First-principles data

We ran r2SCAN meta-GGA on a neutral Al vacancy (site 2 of 3) in InAl3B2P6 (P3m1) (36-atom cell, from the pure elements) and found that its formation energy is 4.34 eV. When a neutral Al antisite on the Mg site (next to 1 Al, 1 Cu and 10 Mg) in Mg14CuAl (#187) (48-atom supercell, elemental reference states) is calculated with PET-OMat-S (machine-learned potential), the formation energy is 0.08 eV. We ran DFT (PBEsol) on a neutral missing Te atom in RbSbTe2 (#166) (28-atom supercell, elemental reference states) and found that its formation energy is 1.89 eV. When a neutral missing Al atom (next to 4 Al, 4 Cu and 4 Pt) in Pt3Cu2Al3 (#99) (32-atom supercell, elemental reference states) is calculated with MACE-MPA-0 (machine-learned potential), the formation energy is 1.72 eV. When a neutral missing Hf atom in HfTa5N6 (#164) (48-atom supercell, elemental reference states) is calculated with HSE06 hybrid DFT (remark: doubtful: it includes the strain energy of another functional's geometry), the formation energy is 2.17 eV. When a neutral Ge antisite on the Cu site in TaCuGe2 (#129) (32-atom supercell, elemental reference states) is calculated with r2SCAN meta-GGA, the formation energy is 2.64 eV. When neutral H in an interstitial position in Pt2B (#70) (24-atom cell, B-rich growth conditions) is calculated with r2SCAN meta-GGA, the formation energy is 0.59 eV. When a neutral Al interstitial in ScPtAl (Pnma) (24-atom cell, from the pure elements) is calculated with rSCAN (remark: doubtful: it includes the strain energy of another functional's geometry), the formation energy is 2.03 eV. We ran MS1 on a neutral missing Li atom (site 2 of 2) in Li5CrCl8 (#65) (28-atom supercell, elemental reference states) (remark: doubtful: it includes the strain energy of another functional's geometry) and found that its formation energy is 4.87 eV. When a neutral Ga antisite on the Pt site (site 3 of 3) in La2YPt4Ga3 (#21) (30-atom supercell, elemental reference states) is calculated with rev-vdW-DF2 (remark: doubtful: it includes the strain energy of another functional's geometry), the formation energy is 1.40 eV. We ran DFT (PBEsol) on a neutral S antisite on the W site (6-fold site) in a sheet of WSTe (36-atom supercell, elemental reference states) and found that its formation energy is 4.50 eV. We ran optB88-vdW on a neutral Hf interstitial in Hf3AlCN (#164) (48-atom supercell, elemental reference states) (remark: doubtful: it includes the strain energy of another functional's geometry) and found that its formation energy is 2.18 eV. When a neutral Zr-on-Ge antisite (site 1 of 3) in ZrNi6Ge6 (P-31m) (39-atom cell, from the pure elements) is calculated with DFT (PBEsol), the formation energy is 1.05 eV. We ran r2SCAN meta-GGA on a neutral missing Pr atom in PrCu2Ge2 (#139) (25-atom supercell, elemental reference states) (remark: doubtful: it includes the strain energy of another functional's geometry) and found that its formation energy is 4.63 eV. We ran PET-OMAD-S (machine-learned potential) on a neutral N interstitial in TaNbN2 (#164) (36-atom supercell, elemental reference states) and found that its formation energy is 2.44 eV. We ran BEEF-vdW on a neutral Cu interstitial in Ca2IrCuN (#123) (30-atom supercell, elemental reference states) (remark: doubtful: it includes the strain energy of another functional's geometry) and found that its formation energy is 1.45 eV.